First-principles data

According to GGA-PBEsol, Mg5In2 (C2/m) (+3% biaxial strain in the (100) plane) has an a-axis length of 15.55 Å, a unit-cell parameter b of 6.336 Å, a unit cell dimension c of 7.566 Å, a mass density of 3.561 g/cm3, an average distance from each atom to its closest neighbor of 2.978 Å and a shortest Mg nearest-neighbour distance of 2.962 Å. At the GGA-PBEsol level, L10 CuNi (P4/mmm, tetragonal) shows a ⟨v_F⟩ of 2.940 10⁵ m/s, an orientationally averaged unscreened plasma frequency of 5.883 eV, an ab-plane unscreened plasma frequency of 6.134 eV, a Drude ħω_p (c-axis component) of 5.344 eV, a ⟨ρλ⟩ (orientational average) of 6.516 10⁻¹⁶ Ω m² and a (ρλ)_ab of 5.809 10⁻¹⁶ Ω m². At the PBE0 level, monoclinic CdGeSi2O7 (C2, monoclinic) (using the CdSnSi2O7 cell parameters) shows a theoretical bandgap of 4.29 eV. At the LDA level, rhombohedral AlInNSb (R3m, rhombohedral) (-1% (0001) biaxial strain) shows an a-axis length of 3.805 Å, a unit cell dimension c of 19.73 Å, a mass density of 5.590 g/cm3, an average distance from each atom to its closest neighbor of 2.135 Å, a shortest N nearest-neighbour distance of 1.847 Å and a longest N–X distance (X = first-shell neighbor) of 1.847 Å. According to LDA, monoclinic ordered InP0.75As0.25 (Cm, monoclinic) (+0.5% (001) biaxial strain) (remark: doubtful: the gap is so narrow that the bands may be crossed or inverted) has a theoretical bandgap of 0.08 eV. According to GFN1-xTB (tight binding), hexagonal TaMo3S8 (P-6m2, hexagonal) (remark: doubtful: it relaxed to a cell whose proportions differ from the given one's by over 8%) has a C33 of 86.72 GPa, a C44 of 6.44 GPa and a Poisson's ratio (Hill) of 0.314. At the WC level, B1 magnesium sulfide (+1% (001) biaxial strain) shows an electron effective mass m* of 0.35 m_e. According to GGA-PBEsol, trigonal ordered In0.5Al0.5P0.5Sb0.5 (P3m1, trigonal) has a lowest optical phonon frequency at Γ (imaginary shown as negative) of 46.60 cm-1. At the GGA-PBEsol level, zircon (ZrSiO4) shows a theoretical bandgap of 4.69 eV. Experiment gives ZrSiO4 (I41/amd) a band gap of 6.5 eV (body-centred tetragonal, approximate). At the PET-OMat-S+D3(BJ) (machine-learned potential) level, trigonal MgCd2SeTe2 (P3m1, trigonal) shows a bulk modulus K of 42 GPa. At the PBE+D3(BJ) level, rhombohedral LiBS2 (lithium metathioborate) (R3m, rhombohedral) shows a lowest optical phonon frequency at Γ (imaginary shown as negative) of 129.3 cm-1. According to GGA-PBE, orthorhombic In2YKAs2 (Pmm2, orthorhombic) (at a pressure of 3 GPa) has a V/N of 26.6 Å^3/atom.